r2SCAN predicts that the rubidium sodium rhodium fluoride Rb3Na2RhF9 (P-3m1) has a computed Eg of 0.2 eV.

HSE06 predicts that full-Heusler SnHfNi2 (Fm-3m) has a computed Eg of 0.0 eV. Measurements on SnHfNi2 (Fm-3m) find a band gap of 0 eV (Heusler, a metal, no gap).

HSE06 predicts that the cesium barium copper fluoride CsBaCuF6 (C2/m) has a computed Eg of 3.1 eV.

r2SCAN+rVV10 predicts that C12H16NiS8 (P1) has a computed Eg of 0.2 eV.